Simulation summary

Al4TaNb3O16 (Immm), Sc substituting for Al (site 1 of 2), 1 in 4; r2SCAN meta-GGA; a-axis lattice constant: 6.415 Å; unit-cell edge length b: 6.617 Å; c-axis length: 12.10 Å; ⟨d⟩ from the doped site to its 6 NNs: 2.096 Å; change in cell volume per atom: 3.805 %
SiSe2 (Ibam), Cl substituting for Se, 25% Cl; GGA-PBEsol; net spin magnetisation per cell: 1 μ_B; maximum local spin moment: 0.225 μ_B
Ir4ZnAlB4 (C2/m), (110) surface, 8.5 Å film; GGA-PBEsol; WF: 4.90 eV
rhombohedral Mo2N (dimolybdenum nitride) (R-3m), (10-11)-oriented surface, film thickness 12.3 Å; rVV10 (remark: doubtful: it includes the strain energy of another functional's geometry); surface energy σ: 2.56 J/m^2
TaNbS4 (P-3m1), Br substituting for S (site 1 of 4), 4.17% Br; PBE+D3(BJ); average DOS within approximately ±0.4 eV of the Fermi level: 0.482 states/eV per atom
tetragonal Rh2SnV (I4/mmm); LDA (VWN); average DOS within approximately ±0.2 eV of the Fermi level: 0.873 states/eV per atom; mean magnitude of the group velocity on the Fermi surface: 2.122 10⁵ m/s; near-EF spin polarization: 66.65 %; maximum local spin moment: 0.944 μ_B
ilmenite-type magnesium metatitanate, (0001)-oriented surface, film thickness 9.4 Å; GGA-PBE; CBM depth below vacuum: 2.02 eV
tetragonal ordered Ta0.5Nb0.5Te4 (P422), (1 0 0)-oriented surface, film thickness 19.9 Å; RPBE (remark: doubtful: it includes the strain energy of another functional's geometry); surface energy σ: 0.04 J/m^2
tetragonal ordered Si0.5Ge0.5C (P-4m2), (1 0 0)-oriented surface, 7.9 Å film with H-terminated surfaces; HSE06@PBE; valence band maximum below the vacuum level: 5.30 eV
monoclinic AsO8PSb2 (Pm); PBE+D3(BJ); mean high-frequency relative permittivity: 4.129; orientationally averaged refractive index in the long-wavelength limit: 2.032
cubic NbRu2Ti (Fm-3m), (1 1 0)-oriented surface, film thickness 8.7 Å; GGA-PBEsol (remark: doubtful); average DOS within approximately ±0.2 eV of the Fermi level: 0.717 states/eV per atom
α-stannous oxide, 2D form, 1 layer thick; optB86b-vdW (remark: doubtful: it includes the strain energy of another functional's geometry); ΔHf: -1.36 eV/atom
rhombohedral Cr2Te3 (chromium(III) telluride) (R-3), (11-20)-oriented surface, film thickness 10.2 Å; GGA-PBEsol; WF: 4.94 eV
trigonal Ga4SSeTe2 (P3m1), Ge(Ga) defect (site 1 of 4), 1/16 substitution; PBEsol+D3(BJ) (remark: doubtful: it includes the strain energy of another functional's geometry); ΔE_sub: 1.31 eV
orthorhombic ordered Sn0.25Si0.75 (Fmm2), (0 1 0)-oriented surface, 9.6 Å film with H-terminated surfaces; GGA-PBE (remark: doubtful: it includes the strain energy of another functional's geometry); E_surf with the bulk solid and H2 molecules as reference states: 0.279 J/m^2
LiO4Ti2 spinel, B(O) defect, doped with 6.25% boron; DFT-LDA; average DOS within approximately ±0.4 eV of the Fermi level: 0.178 states/eV per atom
beta-Y2Si2O7 (C2/m), (110) surface, 16.3 Å film; GGA-PBE; CBM depth below vacuum: 2.04 eV
Sn5Ge11 (Pmm2), Sb substituting for Sn (site 1 of 3), 1 in 10; GGA-PBEsol (remark: doubtful); ΔE_sub: 0.42 eV
orthorhombic Al8CdCu3 (Cmmm), neutral Cd(Al) defect (next to 5 Al, 2 Cd and 2 Cu), 24 atoms/cell; GGA-PBEsol; average DOS within approximately ±0.4 eV of the Fermi level: 0.275 states/eV per atom
auricupride (AuCu3), (1 1 1)-oriented surface, film thickness 8.6 Å; PET-OMAD-S (machine-learned potential); surface energy σ: 1.38 J/m^2
tetragonal GaMnSn (P4/nmm); DFT-LDA; a-axis lattice constant: 4.036 Å; c-axis length: 5.963 Å; calculated density: 8.323 g/cm^3; avg. NN distance rNN: 2.575 Å; closest atom–atom distance: 2.522 Å
hexagonal AuGeSc (P6_3mc), (11-20)-oriented surface, film thickness 8.7 Å; GGA-PBEsol; CBM depth below vacuum: 4.12 eV
monoclinic AlAs2Bi2Ga2In (Pm); GGA-PBEsol; cell volume per atom: 28.4 Å3/atom
monoclinic NaFeO2 (sodium ferrite) (C2/m), neutral Vac(Na) defect, relative to the pure elements, supercell of 32 atoms; GGA-PBEsol; formation enthalpy: 1.65 eV
Ge3Si3N8 (Cc), Al substituting for Ge (site 3 of 3), 1 in 6; GGA-PBE; ΔE_sub: -1.22 eV
cubic YPtBi (yttrium platinum bismuthide) (F-43m), Ag(Pt) defect, 1/8 substitution; SevenNet-l3i5 (machine-learned potential); ΔE_sub: 1.38 eV
monoclinic Al3As2In3PSb3 (Cm); GGA-PBEsol; energy relative to the composition-weighted average of In3Al3P4As2 and In3Al3Sb4As2 in their Cm forms: 16.57 meV atom⁻¹
Pb4SSe3 (Pmmm), neutral S-on-Se antisite (site 1 of 2), 32-atom cell, from the pure elements; GGA-PBEsol; formation enthalpy: -0.04 eV
K3RbPd6Te8 (C2); MACE-MPA-0 (machine-learned potential); ΔHf: -0.63 eV/atom
monoclinic MgS3Zn2 (Cc), (0 1 0)-oriented surface, film thickness 5.7 Å; GGA-PBEsol; calculated energy gap: 2.90 eV
PdIn2 (I4/mmm), (010) surface, 7.3 Å film; r2SCAN meta-GGA (remark: doubtful); average DOS within approximately ±0.2 eV of the Fermi level: 0.318 states/eV per atom
D023 hafnium trialuminide, (1 0 0)-oriented surface, film thickness 3.9 Å; DFT-LDA; average DOS within approximately ±0.2 eV of the Fermi level: 0.579 states/eV per atom